EI fragmentation Be(OH)2 + e⁻ → [OH]⁺ + Be(OH) + 2e⁻ (gas phase) by ωB97M-V//ωB97X-D3(BJ) (remark: not checked against measurements) → thermochemical threshold Eth(0 K) 18.94 eV